Crystal	Space group	System	Functional	Result	experiment
anatase-type ZrO₂	-	+3% uniaxial deformation along [001], cell otherwise fixed	PET-OMat-S+D3(BJ) (machine-learned potential)	energy relative to the unstrained cell 8.442 meV/atom; uniaxial stress, positive in tension 6.162 GPa	-
TlInN₂	P3m1	biaxially strained by +2% in the (101̄0) plane, cell otherwise fixed	PBEsol	mean distance to the nearest neighbour 2.211 Å; shortest distance from N to its first shell of neighbours 2.186 Å; longest distance from N to its first shell of neighbours 2.292 Å	-
GeSi₃	Cm	+1% [100] uniaxial strain	Tersoff (force field)	energy relative to the unstrained cell 0.900 meV/atom; uniaxial stress, positive in tension 1.409 GPa	-
InS	R3m	-	LDA	computed band gap 0.6 eV	InS (orthorhombic, Pnnm): band gap 1.9 eV